PBEsol run on clean RuAl(110) surface with an adsorbed Ag_6 cluster, most favorable adsorption geometry found, cluster unreacted with the surface (remark: the same calculation in r2SCAN+rVV10 missed its lab check; a larger cell may hold a lower, longer shape) finished: island binding energy per atom with respect to well-separated adatoms (> 0 if bound) = 0.31 eV, dissociation energy for loss of one atom as an isolated adatom = 0.47 eV, ΔE per atom relative to bulk metal = -0.01 eV, cohesive energy per atom of the adsorbed cluster, including its bonding to the surface, vs. free atoms (positive = bound) = 3.10 eV, energy to split into supported clusters of 4 and 2 atoms = 0.64 eV, energy to split into supported clusters of 3 and 3 atoms = 0.79 eV
PBEsol run on Mo (space group Im3̄m), random substitution of molybdenum by nickel, c = 3.0/100 per lattice site finished: closest Ni···Ni contact = 2.71 angstrom, minimum Ni–Mo nearest-neighbor distance = 2.66 angstrom, closest Mo···Mo contact = 2.63 angstrom
r2SCAN+rVV10 run on La:ZrO₂ in the antipolar Pbca phase, 6.25 cation% La, with compensating V_O on 1.56% of O sites, coherent with the (111) plane of the polar phase at -1% biaxial strain, in its own most stable orientation, one SQS supercell (Zr₃₀La₂O₆₃) (remark: not checked against measurements) finished: energy relative to the polar orthorhombic Pca2_1 film = -5.9 meV per formula unit
DD-PBE0 on HSE06 geometries run on monoclinic ZrO₂, Si–C defect pair (Si_Zr–C_O), charge +3, spin 1/2, on the O site with 3 Zr at a mean 2.09 Å, about C1 symmetry, nucleus: Zr with 7 O at 2.05 to 2.46 Å, 3.21 Å from the atom with the most spin (remark: the isotropic part is numerically unsure by about 3 MHz; the isotropic part lacks core polarization) finished: isotropic hyperfine parameter a for zirconium-91 = -26.2 MHz
r2SCAN run on amorphous In-Ga-Zn-O (In:Ga:Zn = 3:2:1), O atom (bonded to 1 In and 2 Ga; 2.93 Å from the defect) at interstitial H (charge +1; as a hydroxyl; nearest metals Ga at 2.5 Å, In at 2.6 Å, In at 2.8 Å, In at 3.1 Å and In at 3.3 Å) (remark: not checked against measurements; a learned potential made the glass; without the cell's charged background, about 0.2 eV higher per unit of positive charge; with the core hole its sign may differ) finished: initial-state O 1s binding energy relative to the average for oxygen in the defect-free film = -0.33 eV, defect-induced initial-state shift in the O 1s binding energy of the same atom = 0.09 eV
LAK on r2SCAN geometries run on amorphous In-Ga-Zn-O (In:Ga:Zn = 1:1:2), O atom (bonded to 1 In, 1 Ga and 2 Zn; 2.84 Å from the defect) at an O vacancy with one H 2.1 Å away (charge -1; as H on metal; the missing O was bonded to 2 Ga and 1 Zn; the metals nearest to the vacant site are Ga at 1.4 Å, Ga at 1.4 Å, Zn at 2.1 Å, In at 3.1 Å and Zn at 3.1 Å) (remark: such values missed their lab check; a learned potential made the glass; metals trap two of the electrons, and in HSE06 such forms are almost never as stable as charge +1) finished: electric quadrupole coupling constant C_Q of the O-17 nucleus = -2.97 MHz
r2SCAN run on amorphous In-Ga-Zn-O (In:Ga:Zn = 1:3:6), Zn atom (bonded to 4 O and 1 H; to 4 O without the defect; 1.86 Å from the defect) at an O vacancy with one H 3.6 Å away (charge -1; as H on metal; the missing O was bonded to 4 Zn; the metals nearest to the vacant site are Zn at 1.6 Å, In at 1.6 Å, Zn at 1.9 Å, Zn at 3.3 Å and Zn at 3.5 Å) (remark: such values missed their lab check; a learned potential made the glass; metals trap two of the electrons, and in HSE06 such forms are almost never as stable as charge +1) finished: ⁶⁷Zn NQCC (C_Q) = -17.1 MHz, quadrupolar asymmetry = 0.46
ωB97X-D3(BJ) run on gas-phase abstraction Ti(N(CH3)2)2Cl2 + SiH3 → Ti(N(CH3)2)2Cl + SiH3Cl finished: ΔSr(T = 298 K, P = 1 bar) = 9.2 J/(mol K), ZPE contribution to the enthalpy of reaction = 6.6 kJ/mol